Mn₂ZnAl [P4/mmm] | GGA-PBEsol | volume per atom 12.7 Å^3/atom
MgMnBi2S4Br2 [C2/m] | r²SCAN (remark: not the ground state) | volume per atom 23.9 Å^3/atom
BeOsSi [I4mm] | r²SCAN | volume per atom 11.3 Å^3/atom
La4RuAu3 [Pmm2] | HSE | volume per atom 26.8 Å^3/atom
Ti₄CdCu [Cmmm] | r²SCAN | volume per atom 16.7 Å^3/atom
FeCo5Au2N2 [I4/mmm] | GGA-PBEsol | volume per atom 10.8 Å^3/atom
TaNb₂Mo₃Co₁₅Pt₃ [P1] | GGA-PBEsol | volume per atom 12.0 Å^3/atom
BaAgBiTe3 [P21/m] | r²SCAN | volume per atom 35.1 Å^3/atom
MoPO₄F [C2/c] | GGA-PBEsol (remark: doubtful: the cells may be in different spin or electronic states, so their differences needn't come from the stated change) | volume per atom 12.9 Å^3/atom
Sc₄CP₂ [Pbam] | r2SCAN+D3(BJ) | volume per atom 17.6 Å^3/atom
Pt₆CuNi₃Al₆ [I4mm] | EAM (force field) (remark: doubtful: it relaxed to a cell whose proportions differ from the given one's by over 8%) | volume per atom 14.3 Å^3/atom
ZrNbSb [I4/mmm] | PET-OMAD-S (machine-learned potential) | volume per atom 20.4 Å^3/atom